Simulation summary

According to dielectric-dependent range-separated hybrid r2SCAN, substitutional fluorine on the sulfur sublattice of an unsupported 2H-MoS2 monolayer at 4% tensile biaxial strain has an equilibrium charge state at midgap of 0.00 e, a q_max (stable charge states) of 1 e and a minimum stable defect charge q_min of 0.00 e. At the DFT-HSE06 level, W on Se's site in free-standing monolayer 2H-MoSe2 shows an equilibrium charge state at midgap of 0.00 e, a q_max (stable charge states) of 1 e and a minimum stable defect charge q_min of -1 e.